DFT results

At the r2SCAN+rVV10 level, C₁₆H₂₀CaO₁₂P₂ [No. 2] shows a B/G of 2.06, a longitudinal wave speed cL of 4.48 km s⁻¹, a speed of sound (transverse waves) of 2.43 km s⁻¹, a Debye sound velocity vD of 2.71 km s⁻¹, a Debye temperature of 381 K and a theoretical minimum κL of 1.2 W m-1 K-1.